Crystal, Symmetry, System, Method, Surface energy σ [J/m2], experiment
ceria (CeO2), Fm-3m, "(331) slab, O-terminated, with Ce beneath", r²SCAN, 1.09, "CeO2 (Fm-3m): mean surface energy = 1.16 J/m² (surface enthalpy, anhydrous surface, averaged over facets, calorimetry on nanoparticles)"